{"formula": "silicon and titanium co-doped tetragonal-phase ZrO₂ (P42/nmc), at 6.25% and 6.25% of cation sites, respectively", "case": "stress-free, Zr₂₈Si₂Ti₂O₆₄ SQS supercell, one configuration", "xc": "r2SCAN meta-GGA", "remark": "the same calculation in r2SCAN+rVV10 missed its lab check; the tetragonal cell is distorted, and is tetragonal only on average; the cell is held, and may deform if free", "orientationally averaged static dielectric constant, clamped cell": 40.0, "smallest principal component of the clamped static dielectric tensor": 19.3, "median principal value of the static relative permittivity tensor, constant strain": 45.8, "highest principal static k value at fixed strain": 54.9}
{"formula": "bare Cu(111)", "case": "surface Cu atom (bonded to 9 Cu, and to Ge of the adsorbate; 0.1 Å below the adsorbate-free surface's top heavy atom) beside reacted GeBr4 (split into Br2Ge (on Cu) and 2 × Br (on Cu)), coverage 1.14 per nm²", "xc": "r²SCAN on r²SCAN+rVV10 geometries", "remark": "other products may be lower", "Bader charge on Cu in the ground state [e]": -0.13, "final-state partial charge on Cu from Bader analysis, including the charge of the core hole [e]": 0.36}
{"formula": "enol-Hacac adsorbed on clean GaN(101̄0)", "case": "coverage 1.01 × 10¹⁴ cm⁻², molecular state", "xc": "r²SCAN+rVV10", "remark": "at best metastable, as a reacted form is lower in r2SCAN+rVV10", "shortest C(adsorbate)-Ga(surface) bond length [Å]": 2.08, "shortest O(adsorbate)-Ga(surface) bond length [Å]": 1.94, "shortest C(adsorbate)-N(surface) bond length [Å]": 1.55, "shortest O-H···N hydrogen bond length, from adsorbate H to acceptor N [Å]": 1.71, "largest change in C-C bond length on adsorption [Å]": 0.201, "largest change in C-O bond length on adsorption [Å]": 0.078}
{"formula": "amorphous SiO₂ surface with 1.4 free OH/nm²", "case": "etch step (*O)3Si(OH) + HF(g) + HF(g) → (*O)2SiF(OH) + *OH + HF(g) (HF breaking the Si-O back bond, with a second HF as the proton's relay), initial d(Si-O) = 1.62, 1.63, 1.65, 1.66 Å at the reacting Si, 1.66 Å bond broken, cell area 1.45 nm²", "xc": "rev-vdW-DF2//r²SCAN+rVV10", "remark": "not checked against measurements; one patch of a glass that a learned potential made; one site of one small amorphous model; the surface is metastable, as it has a lower form", "energy of reaction for infinitely separated reactants and products [eV]": -1.74, "energy change on forming the adsorbed products from the separated reactants [eV]": -2.21, "desorption energy of the gas-phase product [eV]": 0.46}